{"formula": "amorphous HfO2 with 6.7 OH per nm²", "case": "H2O adsorbed on a full inhibitor layer of methanesulfonic acid (bound by MeSO3H + OH* → CH3SO3* + H2O; 4.2 per nm²), 1.19 nm² cell, gas at 10 Pa", "xc": "transition-state theory on rev-vdW-DF2//r2SCAN+rVV10", "remark": "r2SCAN+rVV10 missed its lab check on layers' densities and losses; one patch of a glass that a learned potential made", "base-10 logarithm of the equilibrium fractional coverage of the intact adsorbate at 250 °C, without reactions": -5.0}
{"formula": "amorphous multicomponent oxide with In, Ga and Zn cations in a mole ratio of 2:2:1", "case": "O atom (bonded to 1 In and 2 Ga; 2.80 Å from the defect) at interstitial H (charge +1; as a hydroxyl; nearest metals Ga at 2.5 Å, Ga at 2.5 Å, In at 2.6 Å, Ga at 2.7 Å and In at 3.1 Å)", "xc": "HSE06 on r2SCAN geometries", "remark": "such values missed their lab check; a learned potential made the glass", "C_Q(¹⁷O) [MHz]": 5.31}
{"formula": "the aqueous cleavage of the Si-N bond of Si(NH2)2(OH)-NHSiH3 (a cluster model of silicon nitride) by water", "case": "3 further explicit waters, in pure water, associative path", "xc": "ωB97M-V/C-PCM//B3LYP-D4", "remark": "this method missed its lab check; ωB97M-V's Si-N barriers are far below those from measured etch rates", "effective activation Gibbs energy at 25 °C (maximum rise above the lowest preceding minimum, reactants included) [kJ/mol]": 70.3, "log10 of the reaction rate per bond in 1/s from the Eyring equation for pure water at 25 °C": 0.5}
{"formula": "the gas-phase dissociative electron attachment e⁻ + SO2 → SO⁻ + O", "xc": "ωB97M-V//ωB97X-D3(BJ)", "remark": "not checked against measurements", "thermochemical onset at 0 K [eV]": 4.39}
{"formula": "In_4 cluster on the clean ZrN(100) surface", "case": "lowest flat-lying form", "xc": "r2SCAN+rVV10", "closest In···In contact within the cluster [Å]": 3.23, "shortest distance to a surface N atom [Å]": 2.41, "q_B(cluster) [e]": -0.81, "cluster-projected net spin moment, Hirshfeld scheme [μB]": 0.0, "cluster adhesion energy referenced to the unrelaxed gas-phase cluster in its supported shape (positive means bound) [eV]": 7.03}
{"formula": "α-cristobalite SiO2(101) with 4.9 F per nm²", "case": "etch step (*O)2SiF2 + ClF3(g) → (*O)SiF3 + *OClF2 (ClF3 breaking the Si-O back bond; once the site has reacted with 1 HF), 1.63 nm² cell", "xc": "HSE06-D3(BJ)//r2SCAN+rVV10", "calculated E_gap (thin slab, incl. surface states, before reaction) [eV]": 8.18, "energy of the highest occupied state of the initial slab, referenced to vacuum [eV]": -10.2, "E_LUMO (slab, before reaction, vs. vacuum) [eV]": -2.02}
{"formula": "dangling-bond center Ga2Al≡As• near the interface between Al2O3 and an As-terminated GaAs(001) substrate", "case": "1.0 Å into the GaAs from interface 2, the lower As-terminated (001) face of GaAs against Al2O3, total charge 0, reaction: among the atoms of As• + HF, a step that breaks As-H and Al-F and forms As-H and Al-F", "xc": "DFT (r2SCAN)", "remark": "one path at one site in one model; an end point may not be fully relaxed; not checked against measurements", "reaction energy (negative = exothermic) [eV]": 1.12}
{"formula": "beta-Ga2O3", "case": "Te substitutional on O, on the O site with 3 Ga neighbours at a mean 1.91 Å, net spin 0 μB at charge +4 and 1 μB at charge +3", "xc": "HISS", "remark": "the same atoms are lower as another defect; one charge is never the lowest (negative U); an unsure charge correction", "mass-weighted lattice relaxation ΔQ between the +4 and +3 charge states [amu^½ Å]": 6.60, "largest atomic displacement between the +4 and +3 charge states [Å]": 0.86}
{"formula": "H3PO4-assisted hydrolysis of the Si–O bond in Si(OH)3-OHf(OH)3 (hafnium silicate cluster model) in aqueous solution", "case": "3 further explicit waters, etchant at 1 mol/L, associative path", "xc": "ωB97M-V/SMD//B3LYP-D4", "remark": "this method missed its lab check; includes the metal's uptake of water; the metal may hold too few waters; forms with a further bridge, which can be much lower, were left out", "electronic energy of the product complex relative to the isolated reactants [kJ/mol]": -161.8}
{"formula": "Te on S's site in free-standing monolayer 2H-WS2", "xc": "rev-vdW-DF2", "stable charge state at midgap Fermi level [e]": 0.00}
{"formula": "HF adsorbed on Si-terminated tetragonal WSi2(112)", "xc": "optB88-vdW//rev-vdW-DF2", "remark": "the same calculation in rev-vdW-DF2 missed its lab check on binding energies", "adsorption free energy in the harmonic approximation at 200 °C and 10 Pa [eV]": 0.66, "adsorption free energy in the harmonic approximation at 300 °C and 10 Pa [eV]": 0.85, "adsorption free energy in the harmonic approximation at 400 °C and 10 Pa [eV]": 1.03}
{"formula": "SiMe2(NMe2)2 adsorbed on Ru(0001), with a full layer of H in fcc hollows", "case": "coverage 0.99 per nm², intact", "xc": "r2SCAN+rVV10", "remark": "at best metastable, as a reacted form is lower in r2SCAN+rVV10", "net atoms-in-molecules (Bader) charge on the adsorbate [e]": 0.07, "change in work function on adsorption (ΔΦ) [eV]": -0.88}